Simulation summary

formula & system & functional & remark & E_seg (best site, relative to the matching site in bulk NiAl, negative if bound) [eV] \\
\hline
Cl on the Ni site at the Σ3 (111)[1-10] symmetric tilt grain boundary of CsCl-type NiAl & boundary loaded with 1.76 solute atoms per nm² & RPBE & not checked against measurements & -1.40 \\